the gas-phase oxidative addition Ir(CH2CHCH2)(CO)3 + CH3CH2I → Ir(CH2CHCH2)(C2H5)I(CO)3; transition-state theory with Eckart tunneling on r²SCAN-D4//ωB97X-D3(BJ) (remark: the same calculation in ωB97M-V missed its lab check on rates; may be far slower at low pressure; backside and radical paths weren't searched); common logarithm of the high-pressure limiting rate coefficient in cm³ molecule⁻¹ s⁻¹ at 100 °C -36.4; common logarithm of the high-pressure limiting rate coefficient in cm³ molecule⁻¹ s⁻¹ at 200 °C -31.9; common logarithm of the high-pressure limiting rate coefficient in cm³ molecule⁻¹ s⁻¹ at 300 °C -28.9; common logarithm of the high-pressure limiting rate coefficient in cm³ molecule⁻¹ s⁻¹ at 400 °C -26.8
formation of Hf(CH₃O)₃(HCHO) and NH₃ from Hf(CH₃O)₄ and NH₂ via gas-phase abstraction; transition-state theory with Eckart tunneling on ωB97M-V//ωB97X-D3(BJ) (remark: not checked against measurements; overstated, as the saddle lies below the reactants); common logarithm of the high-pressure limiting rate coefficient in cm³ molecule⁻¹ s⁻¹ at 100 °C -12.0; common logarithm of the high-pressure limiting rate coefficient in cm³ molecule⁻¹ s⁻¹ at 200 °C -12.3; common logarithm of the high-pressure limiting rate coefficient in cm³ molecule⁻¹ s⁻¹ at 300 °C -12.4; common logarithm of the high-pressure limiting rate coefficient in cm³ molecule⁻¹ s⁻¹ at 400 °C -12.4
the gas-phase protolysis PtF6 + HCOOH → Pt(HCOO)F5 + HF; transition-state theory with Eckart tunneling on PBE0-D3(BJ)//ωB97X-D3(BJ) (remark: the same calculation in ωB97M-V missed its lab check on rates; overstated, as the saddle lies below the reactants; strong spin-orbit coupling is left out); common logarithm of the high-pressure limiting rate coefficient in cm³ molecule⁻¹ s⁻¹ at 100 °C -15.0; common logarithm of the high-pressure limiting rate coefficient in cm³ molecule⁻¹ s⁻¹ at 200 °C -14.4; common logarithm of the high-pressure limiting rate coefficient in cm³ molecule⁻¹ s⁻¹ at 300 °C -14.0; common logarithm of the high-pressure limiting rate coefficient in cm³ molecule⁻¹ s⁻¹ at 400 °C -13.7
formation of ScCl₂ and GeH₃Cl from ScCl₃ and GeH₃ via gas-phase abstraction; transition-state theory with Eckart tunneling on PW6B95-D3(BJ)//ωB97X-D3(BJ) (remark: not checked against measurements; in ωB97M-V at 300 °C it's limited by the products' separation, so only an upper bound; overstated, as the saddle lies below the reactants); common logarithm of the high-pressure limiting rate coefficient in cm³ molecule⁻¹ s⁻¹ at 100 °C -22.2; common logarithm of the high-pressure limiting rate coefficient in cm³ molecule⁻¹ s⁻¹ at 200 °C -19.5; common logarithm of the high-pressure limiting rate coefficient in cm³ molecule⁻¹ s⁻¹ at 300 °C -17.8; common logarithm of the high-pressure limiting rate coefficient in cm³ molecule⁻¹ s⁻¹ at 400 °C -16.6
gas-phase oxidative addition IrCp + H2O → IrHCp(OH); transition-state theory with Eckart tunneling on CCSD(T)//ωB97X-D3(BJ) (remark: the same calculation in ωB97M-V missed its lab check on rates; needs a change of spin, so may be far slower; another path, which needs no crossing of spins, may set the rate; overstated, as the saddle lies below the reactants; may be far slower at low pressure; strong spin-orbit coupling is left out; its basis overbinds saddles with such heavy atoms, so the barrier is probably too low); log₁₀ k∞ at 100 °C (singlet PES, k∞ in cm³ molec⁻¹ s⁻¹) -9.3; log₁₀ k∞ at 200 °C (singlet PES, k∞ in cm³ molec⁻¹ s⁻¹) -9.2; log₁₀ k∞ at 300 °C (singlet PES, k∞ in cm³ molec⁻¹ s⁻¹) -9.2; log₁₀ k∞ at 400 °C (singlet PES, k∞ in cm³ molec⁻¹ s⁻¹) -9.3
gas-phase reaction Hf(CH3O)(MeCp)2(CH3) + HOSiH2OSiH2OH → Hf(OSiH2OSiH2OH)(CH3O)(MeCp)2 + CH4, path: direct proton transfer from the second OH; second reactant: a molecular model of a pair of neighbouring silanols; surface modeled: silica; transition-state theory with Eckart tunneling on PW6B95-D3(BJ)//ωB97X-D3(BJ) (remark: not checked against measurements; overstated, as the saddle lies below the reactants); common logarithm of the high-pressure limiting rate coefficient in cm³ molecule⁻¹ s⁻¹ at 100 °C -18.5; common logarithm of the high-pressure limiting rate coefficient in cm³ molecule⁻¹ s⁻¹ at 200 °C -18.5; common logarithm of the high-pressure limiting rate coefficient in cm³ molecule⁻¹ s⁻¹ at 300 °C -18.5; common logarithm of the high-pressure limiting rate coefficient in cm³ molecule⁻¹ s⁻¹ at 400 °C -18.4
homogeneous gas-phase protolytic reaction between Ti(CH₃)Cl₃ and H₂O₂ producing Ti(CH₃)(OOH)Cl₂ and HCl; transition-state theory with Eckart tunneling on CCSD(T)//ωB97X-D3(BJ) (remark: the same calculation in ωB97M-V missed its lab check on rates; its basis overbinds saddles with such heavy atoms, so the barrier is probably too low); common logarithm of the high-pressure limiting rate coefficient in cm³ molecule⁻¹ s⁻¹ at 100 °C -18.0; common logarithm of the high-pressure limiting rate coefficient in cm³ molecule⁻¹ s⁻¹ at 200 °C -17.3; common logarithm of the high-pressure limiting rate coefficient in cm³ molecule⁻¹ s⁻¹ at 300 °C -16.8; common logarithm of the high-pressure limiting rate coefficient in cm³ molecule⁻¹ s⁻¹ at 400 °C -16.4
gas-phase protolysis Nb((CH3)3CN)(N(CH3)2)3 + N2H4 → Nb((CH3)3CN)(N(CH3)2)2(NH2NH) + HN(CH3)2; transition-state theory with Eckart tunneling on PBE0-D3(BJ)//ωB97X-D3(BJ) (remark: the same calculation in ωB97M-V missed its lab check on rates); common logarithm of the high-pressure limiting rate coefficient in cm³ molecule⁻¹ s⁻¹ at 100 °C -16.8; common logarithm of the high-pressure limiting rate coefficient in cm³ molecule⁻¹ s⁻¹ at 200 °C -16.5; common logarithm of the high-pressure limiting rate coefficient in cm³ molecule⁻¹ s⁻¹ at 300 °C -16.3; common logarithm of the high-pressure limiting rate coefficient in cm³ molecule⁻¹ s⁻¹ at 400 °C -16.1
the gas-phase protolysis MoF5 + CH3CH(CH3)OH → Mo(CH3CH(CH3)O)F4 + HF; transition-state theory with Eckart tunneling on r²SCAN-D4//ωB97X-D3(BJ) (remark: the same calculation in ωB97M-V missed its lab check on rates; overstated, as the saddle lies below the reactants); common logarithm of the high-pressure limiting rate coefficient in cm³ molecule⁻¹ s⁻¹ at 100 °C -10.5; common logarithm of the high-pressure limiting rate coefficient in cm³ molecule⁻¹ s⁻¹ at 200 °C -11.6; common logarithm of the high-pressure limiting rate coefficient in cm³ molecule⁻¹ s⁻¹ at 300 °C -12.2; common logarithm of the high-pressure limiting rate coefficient in cm³ molecule⁻¹ s⁻¹ at 400 °C -12.7
homogeneous gas-phase protolytic reaction between SiCl₂(OCH₃)₂ and CH₃OH producing SiCl(OCH₃)₃ and HCl; transition-state theory with Eckart tunneling on r²SCAN-D4//ωB97X-D3(BJ) (remark: the same calculation in ωB97M-V missed its lab check on rates; part of the path wasn't followed, so the barrier may be higher); common logarithm of the high-pressure limiting rate coefficient in cm³ molecule⁻¹ s⁻¹ at 100 °C -23.3; common logarithm of the high-pressure limiting rate coefficient in cm³ molecule⁻¹ s⁻¹ at 200 °C -21.5; common logarithm of the high-pressure limiting rate coefficient in cm³ molecule⁻¹ s⁻¹ at 300 °C -20.3; common logarithm of the high-pressure limiting rate coefficient in cm³ molecule⁻¹ s⁻¹ at 400 °C -19.4
the gas-phase oxidative addition CoCl2 + SiH2Cl2 → Co(SiH2Cl)Cl3; transition-state theory with Eckart tunneling on r²SCAN-D4//ωB97X-D3(BJ) (remark: the same calculation in ωB97M-V missed its lab check on rates; needs a change of spin, so may be far slower; may be far slower at low pressure; a path in another spin may be far faster); log10 of the rate constant in cm³ molecule⁻¹ s⁻¹ (100 °C, sextet path, high-pressure limit) -55.7; log10 of the rate constant in cm³ molecule⁻¹ s⁻¹ (200 °C, sextet path, high-pressure limit) -46.7; log10 of the rate constant in cm³ molecule⁻¹ s⁻¹ (300 °C, sextet path, high-pressure limit) -40.8; log10 of the rate constant in cm³ molecule⁻¹ s⁻¹ (400 °C, sextet path, high-pressure limit) -36.6
homogeneous gas-phase protolytic reaction between WOF₄ and CH₃CH₂OH producing WO(CH₃CH₂O)F₃ and HF; transition-state theory with Eckart tunneling on r²SCAN-D4//ωB97X-D3(BJ) (remark: the same calculation in ωB97M-V missed its lab check on rates; overstated, as the saddle lies below the reactants); common logarithm of the high-pressure limiting rate coefficient in cm³ molecule⁻¹ s⁻¹ at 100 °C -13.2; common logarithm of the high-pressure limiting rate coefficient in cm³ molecule⁻¹ s⁻¹ at 200 °C -13.5; common logarithm of the high-pressure limiting rate coefficient in cm³ molecule⁻¹ s⁻¹ at 300 °C -13.7; common logarithm of the high-pressure limiting rate coefficient in cm³ molecule⁻¹ s⁻¹ at 400 °C -13.8
homogeneous gas-phase protolytic reaction between BBr(OH)₂ and H₂O producing B(OH)₃ and HBr; transition-state theory with Eckart tunneling on CCSD(T)//ωB97X-D3(BJ) (remark: the same calculation in ωB97M-V missed its lab check on rates; its basis overbinds saddles with such heavy atoms, so the barrier is probably too low); common logarithm of the high-pressure limiting rate coefficient in cm³ molecule⁻¹ s⁻¹ at 100 °C -19.1; common logarithm of the high-pressure limiting rate coefficient in cm³ molecule⁻¹ s⁻¹ at 200 °C -17.9; common logarithm of the high-pressure limiting rate coefficient in cm³ molecule⁻¹ s⁻¹ at 300 °C -17.0; common logarithm of the high-pressure limiting rate coefficient in cm³ molecule⁻¹ s⁻¹ at 400 °C -16.4
gas-phase ligand-exchange reaction SnCl₄ + SiF₄ → SnCl₃F + SiClF₃; transition-state theory with Eckart tunneling on r²SCAN-D4//ωB97X-D3(BJ) (remark: not checked against measurements); common logarithm of the high-pressure limiting rate coefficient in cm³ molecule⁻¹ s⁻¹ at 100 °C -30.5; common logarithm of the high-pressure limiting rate coefficient in cm³ molecule⁻¹ s⁻¹ at 200 °C -27.0; common logarithm of the high-pressure limiting rate coefficient in cm³ molecule⁻¹ s⁻¹ at 300 °C -24.7; common logarithm of the high-pressure limiting rate coefficient in cm³ molecule⁻¹ s⁻¹ at 400 °C -23.1
gas-phase abstraction Mo(PhMe)2 + H → Mo(cyclo[C(CH2)CHCHCHCHCH])(PhMe) + H2; transition-state theory with Eckart tunneling on r²SCAN-D4//ωB97X-D3(BJ) (remark: not checked against measurements); common logarithm of the high-pressure limiting rate coefficient in cm³ molecule⁻¹ s⁻¹ at 100 °C -10.7; common logarithm of the high-pressure limiting rate coefficient in cm³ molecule⁻¹ s⁻¹ at 200 °C -10.6; common logarithm of the high-pressure limiting rate coefficient in cm³ molecule⁻¹ s⁻¹ at 300 °C -10.5; common logarithm of the high-pressure limiting rate coefficient in cm³ molecule⁻¹ s⁻¹ at 400 °C -10.5
gas-phase ligand-exchange reaction HfI₄ + TiCl₄ → HfClI₃ + TiCl₃I; transition-state theory with Eckart tunneling on r²SCAN-D4//ωB97X-D3(BJ) (remark: not checked against measurements; a lower saddle may exist; overstated, as the saddle lies below the reactants); common logarithm of the high-pressure limiting rate coefficient in cm³ molecule⁻¹ s⁻¹ at 100 °C -15.2; common logarithm of the high-pressure limiting rate coefficient in cm³ molecule⁻¹ s⁻¹ at 200 °C -15.2; common logarithm of the high-pressure limiting rate coefficient in cm³ molecule⁻¹ s⁻¹ at 300 °C -15.2; common logarithm of the high-pressure limiting rate coefficient in cm³ molecule⁻¹ s⁻¹ at 400 °C -15.2
gas-phase oxidative addition of CH₃CH₂I to IrH(PF₃)₃ to form IrH(C₂H₅)I(PF₃)₃; transition-state theory with Eckart tunneling on ωB97M-V//ωB97X-D3(BJ) (remark: this method missed its lab check on rates; may be far slower at low pressure; backside and radical paths weren't searched); common logarithm of the high-pressure limiting rate coefficient in cm³ molecule⁻¹ s⁻¹ at 100 °C -26.1; common logarithm of the high-pressure limiting rate coefficient in cm³ molecule⁻¹ s⁻¹ at 200 °C -24.1; common logarithm of the high-pressure limiting rate coefficient in cm³ molecule⁻¹ s⁻¹ at 300 °C -22.7; common logarithm of the high-pressure limiting rate coefficient in cm³ molecule⁻¹ s⁻¹ at 400 °C -21.7
homogeneous gas-phase protolytic reaction between MoCl₂I₂ and HI producing MoClI₃ and HCl; transition-state theory with Eckart tunneling on r²SCAN-D4//ωB97X-D3(BJ) (remark: the same calculation in ωB97M-V missed its lab check on rates; part of the path wasn't followed, so the barrier may be higher); common logarithm of the high-pressure limiting rate coefficient in cm³ molecule⁻¹ s⁻¹ at 100 °C -19.2; common logarithm of the high-pressure limiting rate coefficient in cm³ molecule⁻¹ s⁻¹ at 200 °C -18.0; common logarithm of the high-pressure limiting rate coefficient in cm³ molecule⁻¹ s⁻¹ at 300 °C -17.1; common logarithm of the high-pressure limiting rate coefficient in cm³ molecule⁻¹ s⁻¹ at 400 °C -16.5
the gas-phase protolysis Pt(CH3)(cod)Cl + HCl → Pt(cod)Cl2 + CH4, cod: 1,5-cyclooctadiene; transition-state theory with Eckart tunneling on PBE0-D3(BJ)//ωB97X-D3(BJ) (remark: the same calculation in ωB97M-V missed its lab check on rates); common logarithm of the high-pressure limiting rate coefficient in cm³ molecule⁻¹ s⁻¹ at 100 °C -23.9; common logarithm of the high-pressure limiting rate coefficient in cm³ molecule⁻¹ s⁻¹ at 200 °C -21.8; common logarithm of the high-pressure limiting rate coefficient in cm³ molecule⁻¹ s⁻¹ at 300 °C -20.4; common logarithm of the high-pressure limiting rate coefficient in cm³ molecule⁻¹ s⁻¹ at 400 °C -19.4
the gas-phase protolysis Ni(CH2CHCH2)2 + CH3C(O)OH → Ni(CH2CHCH2)(CH3C(O)O) + CH3CHCH2; transition-state theory with Eckart tunneling on PW6B95-D3(BJ)//ωB97X-D3(BJ) (remark: the same calculation in ωB97M-V missed its lab check on rates); common logarithm of the high-pressure limiting rate coefficient in cm³ molecule⁻¹ s⁻¹ at 100 °C -21.1; common logarithm of the high-pressure limiting rate coefficient in cm³ molecule⁻¹ s⁻¹ at 200 °C -19.9; common logarithm of the high-pressure limiting rate coefficient in cm³ molecule⁻¹ s⁻¹ at 300 °C -19.0; common logarithm of the high-pressure limiting rate coefficient in cm³ molecule⁻¹ s⁻¹ at 400 °C -18.4
vapor-phase protolysis Si(CH₃)₃(N(CH₃)₂) + HBr → SiBr(CH₃)₂(N(CH₃)₂) + CH₄; transition-state theory with Eckart tunneling on ωB97M-V//ωB97X-D3(BJ) (remark: this method missed its lab check on rates); common logarithm of the high-pressure limiting rate coefficient in cm³ molecule⁻¹ s⁻¹ at 100 °C -29.7; common logarithm of the high-pressure limiting rate coefficient in cm³ molecule⁻¹ s⁻¹ at 200 °C -26.4; common logarithm of the high-pressure limiting rate coefficient in cm³ molecule⁻¹ s⁻¹ at 300 °C -24.3; common logarithm of the high-pressure limiting rate coefficient in cm³ molecule⁻¹ s⁻¹ at 400 °C -22.7
the gas-phase insertion NbF5 + GeH2 → Nb(GeH2F)F4; transition-state theory with Eckart tunneling on PW6B95-D3(BJ)//ωB97X-D3(BJ) (remark: the same calculation in ωB97M-V missed its lab check on rates; in ωB97M-V at 300 °C it's limited by collisions, so only an upper bound; overstated, as the saddle lies below the reactants; may be far slower at low pressure); common logarithm of the high-pressure limiting rate coefficient in cm³ molecule⁻¹ s⁻¹ at 100 °C -9.5; common logarithm of the high-pressure limiting rate coefficient in cm³ molecule⁻¹ s⁻¹ at 200 °C -9.5; common logarithm of the high-pressure limiting rate coefficient in cm³ molecule⁻¹ s⁻¹ at 300 °C -9.4; common logarithm of the high-pressure limiting rate coefficient in cm³ molecule⁻¹ s⁻¹ at 400 °C -9.4
homogeneous gas-phase protolytic reaction between WCl₃F₂ and HF producing WCl₂F₃ and HCl; transition-state theory with Eckart tunneling on r²SCAN-D4//ωB97X-D3(BJ) (remark: the same calculation in ωB97M-V missed its lab check on rates; overstated, as the saddle lies below the reactants; strong spin-orbit coupling is left out); common logarithm of the high-pressure limiting rate coefficient in cm³ molecule⁻¹ s⁻¹ at 100 °C -9.4; common logarithm of the high-pressure limiting rate coefficient in cm³ molecule⁻¹ s⁻¹ at 200 °C -9.9; common logarithm of the high-pressure limiting rate coefficient in cm³ molecule⁻¹ s⁻¹ at 300 °C -10.4; common logarithm of the high-pressure limiting rate coefficient in cm³ molecule⁻¹ s⁻¹ at 400 °C -10.7
gas-phase reaction SiH₂(N(CH₃)₂)(NH₂) + NH₃ → SiH(N(CH₃)₂)(NH₂)₂ + H₂; transition-state theory with Eckart tunneling on CCSD(T)//ωB97X-D3(BJ) (remark: the same calculation in ωB97M-V missed its lab check on rates); common logarithm of the high-pressure limiting rate coefficient in cm³ molecule⁻¹ s⁻¹ at 100 °C -33.8; common logarithm of the high-pressure limiting rate coefficient in cm³ molecule⁻¹ s⁻¹ at 200 °C -29.8; common logarithm of the high-pressure limiting rate coefficient in cm³ molecule⁻¹ s⁻¹ at 300 °C -27.2; common logarithm of the high-pressure limiting rate coefficient in cm³ molecule⁻¹ s⁻¹ at 400 °C -25.2